According to PBEsol+D3(BJ), CsRbBi2F8 in C2 (remark: doubtful: it includes the strain energy of another functional's geometry) has a formation energy from the elements of -2.6 eV/atom.

According to MS0, TiPt2Ga in P6_3/mmc has a formation energy from the elements of -1.0 eV/atom.

According to PBEsol, HfZr5Al3N3 in Cm has a formation energy from the elements of -1.2 eV/atom.

At the PET-MAD-S 1.6+D3(BJ) (machine-learned potential) level, Hf2PtSe2S2Te2 in Cm shows a formation energy from the elements of -1.1 eV/atom.

At the LDA level, BaHfBi2 in R-3m shows a formation energy from the elements of -0.6 eV/atom.

According to WC, Sr2IrCuN2 in Pmmm (remark: doubtful: it includes the strain energy of another functional's geometry) has a formation energy from the elements of -0.6 eV/atom.

At the PBEsol level, CsLi2As in Pmmn shows a formation energy from the elements of -0.6 eV/atom.

At the PBEsol level, BiSeO in I4/mmm shows a formation energy from the elements of -0.8 eV/atom.

At the LDA level, WHf3Se8 in P-6m2 (remark: doubtful: it includes the strain energy of another functional's geometry) shows a formation energy from the elements of -1.0 eV/atom.

According to PBEsol, Ag3SeF in R3 has a formation energy from the elements of -0.4 eV/atom.

According to r2SCAN+D3(BJ), Hg3Sb2AsP3 in P31m has a formation energy from the elements of 0.1 eV/atom.

At the vdW-DF3-opt2 level, ScYInGa in P4mm shows a formation energy from the elements of -0.6 eV/atom.

At the optB88-vdW level, Ba2MgInAu4Zn4 in C2/m (remark: doubtful: it includes the strain energy of another functional's geometry) shows a formation energy from the elements of -0.5 eV/atom.

According to PET-OMat-S (machine-learned potential), RbNaLiP in R3m has a formation energy from the elements of -0.4 eV/atom.

At the PBEsol level, Mg2CdHg4S7 in R3m shows a formation energy from the elements of -0.6 eV/atom.

At the RPA@r2SCAN level, BiGaSO6 in P312 shows a formation energy from the elements of -1.3 eV/atom.

According to r2SCAN, Nb3VC2N2 in R-3m has a formation energy from the elements of -0.9 eV/atom.

According to r2SCAN, Hf2NbIn in P4/mmm has a formation energy from the elements of -0.2 eV/atom.

According to RPA@PBEsol, MnInAl2 in I4/mmm (remark: doubtful: it includes the strain energy of another functional's geometry) has a formation energy from the elements of 0.0 eV/atom.

According to rVV10, VMo2S5Se in P3m1 has a formation energy from the elements of -0.9 eV/atom.

At the PET-OMat-S+D3(BJ) (machine-learned potential) level, Cu2ZnI4 in P-42m shows a formation energy from the elements of -0.5 eV/atom.

At the RPA@r2SCAN level, KScSSe in P3m1 (remark: doubtful: it includes the strain energy of another functional's geometry) shows a formation energy from the elements of -1.8 eV/atom.

At the LDA level, Ti6GeSi2 in P-62m shows a formation energy from the elements of -0.7 eV/atom.

According to HSE06, BaIrGeO6 in P312 (remark: not the ground state) has a formation energy from the elements of -1.5 eV/atom.